Crystal  Case  Functional  Remark  Result
α-cristobalite SiO2(101) with 4.9 single silanols per nm²  etch step (*O)2SiF2 + CH2F2(g) → (*O)SiF3 + *OCH2F (CH2F2 breaking the Si-O back bond; once the site has reacted with 1 HF), 1.63 nm² cell  HSE06-D3(BJ)//r2SCAN+rVV10 with a ωB97M-V cluster correction  r2SCAN+rVV10 missed its lab check on barriers  activation barrier (from the adsorbed state) 2.46 eV; transition-state energy (relative to the separated reactants) 2.14 eV; reverse barrier 2.20 eV; overall barrier (largest rise from any state to a later one) 2.46 eV
amorphous MoO3 with 4.1 OH per nm² (a model of molybdenum's native oxide)  reaction HfCpCl3 → Hf(C5H5)Cl2* + Cl* (HfCpCl3 = trichloro(cyclopentadienyl)hafnium), 1.46 nm² cell  rev-vdW-DF2//r2SCAN+rVV10  r2SCAN+rVV10 missed its lab check on barriers; from a constrained structure, not a true saddle; one patch of a glass that a learned potential made  activation barrier (from the adsorbed state) 0.51 eV; transition-state energy (relative to the separated reactants) -0.43 eV
H-covered Ge(111)  reaction Ge2H6(g) + H* → GeH3* + GeH4(g) (exchange with a surface group; the molecule's Ge atom gives one of its own H atoms to the leaving group, and takes the surface's) at a surface Ge atom, 1.25 nm² cell  RPBE//r2SCAN+rVV10  not checked against measurements; the saddle covers only part of the step  activation barrier (from the adsorbed state) 1.41 eV; transition-state energy (relative to the separated reactants) 1.58 eV; reverse barrier (from the adsorbed products) 1.54 eV; overall barrier (largest rise from any state to a later one, desorption included) 1.58 eV
hydroxylated monoclinic ZrO2(-111), with 4.5 bridging OH per nm², carrying the product of O-H* + Ru(tmm)(CO)3 → O-Ru(CO)3(tmm·H)*  reaction Ru(CO)3(tmm·H)* + H2 → Ru(CO)2(tmm·H)(H2)* + CO, A = 1.33 nm² per cell  ωB97M-V//r2SCAN+rVV10  not checked against measurements; a lower path may exist; the ligand could probably leave far faster unaided  activation barrier (from the adsorbed state) 0.94 eV; transition-state energy (relative to the separated reactants) 0.78 eV
BPSG (Si$_{28}$B$_6$P$_4$O$_{75}$ model, Si:B:P = 14:3:2)  reaction P-O + H2O → P-OH + H-O of one molecule with one P-O bond, via the lowest-energy TS located among the bonds studied  r2SCAN on r2SCAN+rVV10 geometries  barely checked against measurements; the glass is a bond-switching model; probably about 0.2 eV too low, to judge by coupled cluster on molecules; a higher saddle may lie on the way; the H passes by way of another atom; includes the molecule's move from another atom, where it may react more easily  activation barrier (from the molecule's lowest state beside the bond) 1.25 eV
OH- and H-passivated Si(100)-(2×1) with one of each on every dimer and the OH groups lined up on a single side of the row  reaction O-H* + MoO2Cl2 → O-MoOCl2(OH)*, A = 1.18 nm² per cell  r2SCAN+rVV10  this method missed its lab check on barriers; a higher saddle may lie on the way; an unconfirmed saddle  activation barrier (from the adsorbed state) 1.05 eV; transition-state energy (relative to the separated reactants) 0.10 eV
amorphous HfO$_2$ with 6.7 OH/nm²  reaction C6H13S* → C6H12 + S* + H* at a full inhibitor layer of hexanethiol (bound by HexSH + OH* → C6H13S* + H2O; 4.2 per nm²), A = 1.19 nm² per cell  HSE06-D3(BJ)//r2SCAN+rVV10  r2SCAN+rVV10 missed its lab check on layers' densities and losses; one patch of a glass that a learned potential made  activation barrier 2.24 eV; reaction energy (to the adsorbed products) 0.92 eV; reaction energy (to the separated products) 1.95 eV; desorption energy of the gaseous product 1.03 eV
β-Si$_3$N$_4$(0001) with 6.0 Si-H/nm² and 6.0 NH/nm²  reaction Si-H* + SiMe3(NMe2) → Si-NMe2* + SiHMe3 (SiMe3(NMe2) = (dimethylamino)trimethylsilane), A = 1.50 nm² per cell  ωB97M-V//r2SCAN+rVV10  r2SCAN+rVV10 missed its lab check on barriers  activation barrier (from the adsorbed state) 2.20 eV; transition-state energy (relative to the separated reactants) 1.53 eV
Si$_{0.5}$Ge$_{0.5}$(100)-(2×1) slab with every dimer atom bonded to a single F  etch step F2(g) → F (on a further Ge) + F (on its neighbour Si and the site's own Ge), with the surface's Si-Ge (the named bond) parted (the first reaction of F2 near the Ge-Si back bond of (*Si)2(*SiF)GeF), at a site where one Si atom starts bonded to Si at 2.35, Ge at 2.39, Ge at 2.40, Ge at 2.40 Å, 1.22 nm² cell  RPBE//r2SCAN+rVV10  r2SCAN+rVV10 missed its lab check on barriers; another bond may react more easily; one random arrangement of the alloy  activation barrier (from the adsorbed state) 0.09 eV; transition-state energy (relative to the separated reactants) 0.27 eV; reverse barrier 4.43 eV; overall barrier (largest rise from any state to a later one) 0.27 eV
AlN(0001) with a mixed 3:1 NH$_2$:NH$_3$ termination, one group on every top Al atom  reaction NH2* + AcOH → OAc* + NH3 (AcOH = acetic acid), A = 1.00 nm² per cell  optB88-vdW//r2SCAN+rVV10  r2SCAN+rVV10 missed its lab check on barriers; a lower path may exist; the polar slab has an unscreened field  activation barrier (from the adsorbed state) 2.87 eV; transition-state energy (relative to the separated reactants) 2.26 eV; largest barrier from a minimum on the path itself 3.00 eV
bare W(110)  reaction MoCl5 → MoCl4* + Cl* at a full inhibitor layer of p-toluidine (bound by toluidine → C7H8N* + ½ H2; 2.0 per nm²), 1.48 nm² cell  optB88-vdW//r2SCAN+rVV10  not checked against measurements; the adsorbed precursor is ionized, so this holds only at about one per cell; the inhibitors move aside, over an unknown barrier  activation barrier (from the adsorbed state) 3.07 eV
hydroxylated α-Al2O3(0001), with 15.3 bridging OH per nm²  reaction O-H* + Hf(OtBu)4 → O-Hf(OtBu)3* + tBuOH (first ligand exchange), 1.37 nm² cell  ωB97M-V//r2SCAN+rVV10  r2SCAN+rVV10 missed its lab check on barriers; crowded by its periodic images  activation barrier (from the adsorbed state) 0.50 eV; transition-state energy (relative to the separated reactants) -1.53 eV; reverse barrier (from the adsorbed products) 0.67 eV
adsorbate-free Ge(001)-(2×1)  reaction AsH3(g) → AsH2* + H* (dissociative adsorption; AsH2 goes to the Ge atom and H to the Sn atom) at the two atoms of one dimer (bare Ge and bare Sn), A = 2.56 nm² per surface cell  r2SCAN+rVV10  this method missed its lab check on barriers  activation barrier (from the adsorbed state) 0.90 eV; transition-state energy (relative to the separated reactants) 0.03 eV; reverse barrier 1.42 eV
bare TiN(100)  reaction [C6H5S]* + Ru(tmm)(CO)3 → [C6H5S]Ru(tmm)(CO)2* + CO (Ru(tmm)(CO)3 = tricarbonyl(trimethylenemethane)ruthenium) at a full inhibitor layer of benzenethiol (bound by PhSH → C6H5S* + ½ H2; 2.8 per nm²), less one molecule per cell,, 1.78 nm² cell  rev-vdW-DF2//r2SCAN+rVV10  not checked against measurements; an unconfirmed saddle; its electronic state is in doubt  activation barrier (from the adsorbed state) 1.62 eV
bare (101)-oriented anatase TiO$_2$ surface  etch step PF3(g) → F (on 1 Ti) + PF2 (on 1 O and 1 Ti) (PF3 breaking its P-F bond), simulation cell of 1.16 nm²  r2SCAN+rVV10  not checked against measurements  activation barrier (from the adsorbed state) 0.75 eV; transition-state energy (relative to the separated reactants) 0.24 eV; reverse barrier 1.49 eV; overall barrier (largest rise from any state to a later one) 0.75 eV
amorphous Al2SiO5  reaction Si-O + NH3 → Si-NH2 + H-O of one molecule with one Si-O bond, at one 1.57 Å bond picked for a low transition state, with the attacked Si bonded to 4 O, and the leaving O to 1 Si and 1 Al at an angle of 147° to the bond  PBE0-D3(BJ) on r2SCAN+rVV10 geometries  barely checked against measurements; a learned potential made the glass; other bonds change too; probably about 0.2 eV too low, to judge by coupled cluster on molecules; the search is unsure in glasses with a metal; includes the molecule's move from another atom, where it may react more easily; the attacked bond doesn't fully break  activation barrier (from the molecule's lowest state beside the bond) 1.48 eV
otherwise hydrogen-covered (0001) face of 4H-SiC with bilayer steps  reaction SiH3* + H* → SiH2* + H2(g) (elimination from an adsorbed fragment; the group's H leaves with the other site's H, and its Si atom bonds to that site) at two neighbouring atoms of a step's edge (C-SiH3 and C-H), A = 2.62 nm² per surface cell  HSE06-D3(BJ)//r2SCAN+rVV10  not checked against measurements  activation barrier (from the start of the path) 3.51 eV; reverse barrier (from the adsorbed products) 1.06 eV
clean Mo(110) surface  reaction SiMe2(C2H4CF3)(NMe2) → C7H15F3NSi* + H* (by C-H scission; SiMe2(C2H4CF3)(NMe2) = (dimethylamino)dimethyl(3,3,3-trifluoropropyl)silane), A = 1.12 nm² per cell  r2SCAN+rVV10  this method missed its lab check on barriers  activation barrier (from the adsorbed state) 0.45 eV; transition-state energy (relative to the separated reactants) -1.03 eV